Within r²SCAN + spin-orbit coupling, trigonal TlYCdCl$_6$ in #163 is found to have a VB spin splitting of 0.00 meV, a k-linear spin-splitting coefficient of the valence band of 0.00 eV Å, a conduction-band spin splitting of 0.00 meV and a spin-splitting parameter α of the conduction band of 0.00 eV Å.

Within r²SCAN + spin-orbit coupling, Ba2Ca2P2O in I4/mmm is found to have a VB spin splitting of 0.00 meV, a k-linear spin-splitting coefficient of the valence band of 0.00 eV Å, a conduction-band spin splitting of 0.00 meV and a spin-splitting parameter α of the conduction band of 0.00 eV Å.

Lu(OH)3 in R-3 was studied in r²SCAN + spin-orbit coupling, where its VB spin splitting equals 0.00 meV, its k-linear spin-splitting coefficient of the valence band equals 0.00 eV Å, its conduction-band spin splitting equals 0.00 meV and its spin-splitting parameter α of the conduction band equals 0.00 eV Å.

Within r²SCAN + spin-orbit coupling, monoclinic C$_6$H$_{16}$N$_6$O$_{10}$Zn in #15 is found to have a VB spin splitting of 0.00 meV, a k-linear spin-splitting coefficient of the valence band of 0.00 eV Å, a conduction-band spin splitting of 0.00 meV and a spin-splitting parameter α of the conduction band of 0.00 eV Å.

rhombohedral Hf$_3$TiS$_8$ in #166 was studied in r²SCAN + spin-orbit coupling, where its VB spin splitting equals 0.00 meV, its k-linear spin-splitting coefficient of the valence band equals 0.00 eV Å, its conduction-band spin splitting equals 0.00 meV and its spin-splitting parameter α of the conduction band equals 0.00 eV Å.

Within r²SCAN + spin-orbit coupling, monoclinic C$_9$H$_6$BrNO in #14 is found to have a VB spin splitting of 0.00 meV, a k-linear spin-splitting coefficient of the valence band of 0.00 eV Å, a conduction-band spin splitting of 0.00 meV and a spin-splitting parameter α of the conduction band of 0.00 eV Å.

monoclinic K$_2$CdSeS in #11 was studied in r²SCAN + spin-orbit coupling, where its VB spin splitting equals 0.00 meV, its k-linear spin-splitting coefficient of the valence band equals 0.00 eV Å, its conduction-band spin splitting equals 0.00 meV and its spin-splitting parameter α of the conduction band equals 0.00 eV Å.

Within r²SCAN + spin-orbit coupling, rhombohedral Cs$_4$SrH$_6$ in #167 is found to have a VB spin splitting of 0.00 meV, a k-linear spin-splitting coefficient of the valence band of 0.00 eV Å, a conduction-band spin splitting of 0.00 meV and a spin-splitting parameter α of the conduction band of 0.00 eV Å.

Within r²SCAN + spin-orbit coupling, triclinic C$_{14}$H$_{18}$Ag$_2$I$_4$N$_2$ in #2 is found to have a VB spin splitting of 0.00 meV, a k-linear spin-splitting coefficient of the valence band of 0.00 eV Å, a conduction-band spin splitting of 0.00 meV and a spin-splitting parameter α of the conduction band of 0.00 eV Å.

Within r²SCAN + spin-orbit coupling, tetragonal Pd$_2$PoO$_4$ in #88 is found to have a VB spin splitting of 0.00 meV, a k-linear spin-splitting coefficient of the valence band of 0.00 eV Å, a conduction-band spin splitting of 0.00 meV and a spin-splitting parameter α of the conduction band of 0.00 eV Å.

triclinic C$_{10}$H$_9$NO$_6$Zn in #2 was studied in r²SCAN + spin-orbit coupling, where its VB spin splitting equals 0.00 meV, its k-linear spin-splitting coefficient of the valence band equals 0.00 eV Å, its conduction-band spin splitting equals 0.00 meV and its spin-splitting parameter α of the conduction band equals 0.00 eV Å.

Within r²SCAN + spin-orbit coupling, Li4Ca3Sn2N6 in C2/m is found to have a VB spin splitting of 0.00 meV, a k-linear spin-splitting coefficient of the valence band of 0.00 eV Å, a conduction-band spin splitting of 0.00 meV and a spin-splitting parameter α of the conduction band of 0.00 eV Å.

Within r²SCAN + spin-orbit coupling, Sn2P2Se6 in Pc is found to have a VB spin splitting of 20 meV and a conduction-band spin splitting of 24 meV.

Within r²SCAN + spin-orbit coupling, C18H16N2O in P-1 is found to have a VB spin splitting of 0.00 meV, a k-linear spin-splitting coefficient of the valence band of 0.00 eV Å, a conduction-band spin splitting of 0.00 meV and a spin-splitting parameter α of the conduction band of 0.00 eV Å.

SiTe in Cmc21 was studied in r²SCAN + spin-orbit coupling, where its VB spin splitting equals 69 meV, its conduction-band spin splitting equals 35 meV and its spin-splitting parameter α of the conduction band equals 0.32 eV Å.

rhombohedral K$_3$Li$_3$MgBr$_8$ in #166 was studied in r²SCAN + spin-orbit coupling, where its VB spin splitting equals 0.00 meV, its k-linear spin-splitting coefficient of the valence band equals 0.00 eV Å, its conduction-band spin splitting equals 0.00 meV and its spin-splitting parameter α of the conduction band equals 0.00 eV Å.

monoclinic C$_{14}$H$_8$ClCrHgNO$_3$ in #4 was studied in r²SCAN + spin-orbit coupling, where its VB spin splitting equals 6 meV, its k-linear spin-splitting coefficient of the valence band equals 0.10 eV Å and its conduction-band spin splitting equals 1 meV.

Within r²SCAN + spin-orbit coupling, rhombohedral La$_3$BiTe$_3$ in #148 is found to have a VB spin splitting of 0.00 meV, a k-linear spin-splitting coefficient of the valence band of 0.00 eV Å, a conduction-band spin splitting of 0.00 meV and a spin-splitting parameter α of the conduction band of 0.00 eV Å.

Within r²SCAN + spin-orbit coupling, RbIn2TaBr8 in P2/m is found to have a VB spin splitting of 0.00 meV, a k-linear spin-splitting coefficient of the valence band of 0.00 eV Å, a conduction-band spin splitting of 0.00 meV and a spin-splitting parameter α of the conduction band of 0.00 eV Å.

Within r²SCAN + spin-orbit coupling, trigonal NaTl$_3$Cr$_2$O$_8$ in #164 is found to have a VB spin splitting of 0.00 meV, a k-linear spin-splitting coefficient of the valence band of 0.00 eV Å, a conduction-band spin splitting of 0.00 meV and a spin-splitting parameter α of the conduction band of 0.00 eV Å.

monoclinic Sr$_2$BiTaO$_6$ in #12 was studied in r²SCAN + spin-orbit coupling, where its VB spin splitting equals 0.00 meV, its k-linear spin-splitting coefficient of the valence band equals 0.00 eV Å, its conduction-band spin splitting equals 0.00 meV and its spin-splitting parameter α of the conduction band equals 0.00 eV Å.

Within r²SCAN + spin-orbit coupling, monoclinic GaPaI$_6$ in #12 is found to have a VB spin splitting of 0.00 meV, a k-linear spin-splitting coefficient of the valence band of 0.00 eV Å, a conduction-band spin splitting of 0.00 meV and a spin-splitting parameter α of the conduction band of 0.00 eV Å.

Within r²SCAN + spin-orbit coupling, rhombohedral AuInO$_2$ in #166 is found to have a VB spin splitting of 0.00 meV, a k-linear spin-splitting coefficient of the valence band of 0.00 eV Å, a conduction-band spin splitting of 0.00 meV and a spin-splitting parameter α of the conduction band of 0.00 eV Å.

monoclinic lead hydroxychloride (Pb(OH)Cl) in #12 was studied in r²SCAN + spin-orbit coupling, where its VB spin splitting equals 0.00 meV, its k-linear spin-splitting coefficient of the valence band equals 0.00 eV Å, its conduction-band spin splitting equals 0.00 meV and its spin-splitting parameter α of the conduction band equals 0.00 eV Å.